Calculated properties

Calculations on Hf10Ga6N (space group P-31m) with r2SCAN yield a cell parameter a of 7.924 Å, a unit-cell parameter c of 5.655 Å, a calculated density of 11.97 g/cm³ and an avg. NN distance r_NN of 2.576 Å.
Calculations on NaZrPO5 (space group C2/c) (+3.6% (001) biaxial strain, out-of-plane dimension fixed) with HSE06 yield a calculated smallest valence-to-conduction band gap at the same k-point of 5.829 eV and a median optical transition energy of 11.53 eV.
With r2SCAN, we obtain for VSn4 (space group I-42m) (+2% uniaxial strain along [100], other dimensions held) a net spin moment of 0.0 μ_B/atom.
With r2SCAN, we obtain for Y2ZnSi (space group P4/mmm) (same cell size and shape as La2ZnSi) a calculated band-gap energy of 0.0 eV.
With PET-OMAD-S (machine-learned potential), we obtain for Li4SnSiS6 (space group P1) ([100] axis strained uniaxially by +1.5%) a volume per atom of 21 Å³/atom.
With r2SCAN, we obtain for Mg2SiS4 (space group P-3m1) (+2% axial strain along [11-20] at fixed cross-section) a calculated band-gap energy of 2.8 eV.
With SevenNet-l3i5 (machine-learned potential), we obtain for CuZnS2O8 (space group C2/m) ((001) biaxial strain, ε = +2.25%) an elastic strain energy of 4.813 meV atom⁻¹ and an average in-plane stress (tensile positive) of 2.865 GPa.
Calculations on MnIr3 (space group I4/mmm) (UUD spin structure) with LDA yield a net spin moment of 0.1 μ_B/atom.
With evGW0@r²SCAN, we obtain for K4CdCl6 (space group R-3c) (-3% biaxial strain in the (0001) plane) a calculated smallest valence-to-conduction band gap at the same k-point of 7.297 eV.
With HSE06, we obtain for CsAuO (space group Cmcm) a calculated band-gap energy of 2.7 eV.
Calculations on Pt6AgAu (space group P4/mmm) ((001) biaxial strain, ε = -1.5%) with r2SCAN yield a near-Fermi-level density of states (DOS, window half-width ≈ 0.2 eV) of 0.898 states/eV per atom and an average in-plane stress (tensile positive) of -3.433 GPa.
With optPBE-vdW, we obtain for Rh5Mn (space group P-3m1) (remark: doubtful) a volume per atom of 14 Å³/atom.
Calculations on Fe6Pd5Ni (space group Immm) with PBEsol yield a near-Fermi-level density of states (DOS, window half-width ≈ 0.4 eV) of 0.722 states/eV per atom, a spin polarisation of the electronic states near the Fermi level of -54.69 % and a largest atomic spin magnetic moment of 2.901 μB.
Calculations on NbMo3S7Se (space group P3m1) with r²SCAN+D3(BJ) yield a volume per atom of 19 Å³/atom.
With r2SCAN, we obtain for LaNiRuGe2 (space group I-4m2) a heat of formation of -0.7 eV atom⁻¹.
With r2SCAN, we obtain for InTi4NiSe8 (space group F-43m) (remark: doubtful; without LO-TO splitting) a maximum zone-center phonon frequency (no LO-TO splitting) of 291 cm-1.